r2SCAN meta-GGA predicts that O interstitial at the asymmetric Σ33 (-2 -13 5)/(-3 -3 2) grain boundary in bcc Mo (misorientation angle 33.6°) (stability rank 66 (of 90 sites, from the most stable down) by ML interatomic potential, 0.72 solute atoms per nm² of area) (remark: not checked against measurements) has a segregation energy relative to the most stable bulk Mo site (negative = bound) of -0.58 eV.